According to LAK on r2SCAN geometries, a Ga atom (bonded to 4 O at 1.81 to 1.86 Å) in a-InGaZnO<sub>4</sub> model prepared by cooling at 270 K/ps (no defects, quench #3) (remark: such values missed their lab check; a learned potential made the glass) has a C_Q (e²qQ/h) of ⁷¹Ga of -8.7 MHz.